| formula | space group | system | method | remark | result |
|---|---|---|---|---|---|
| Ba3Bi2 | R-3 | - | r2SCAN+D4 | doubtful: it includes the strain energy of another functional's geometry | formation energy from the elements -1.2 eV atom⁻¹ |
| CsNaCdS2 | I-4m2 | - | r2SCAN | - | formation energy from the elements -1.2 eV atom⁻¹ |
| CaRh2GaSi | I4mm | at 5 GPa | PBEsol | - | volume 16 A^3/atom |
| Zr5WC3 | P3m1 | - | r2SCAN+SOC | - | formation energy from the elements -0.6 eV atom⁻¹ |